Computed values

MoWGe2Si2 (Cmmm) (1 + 1 superlattice) was studied in r2SCAN, where its average distance from Mo to its 10 nearest neighbors equals 2.657 Å.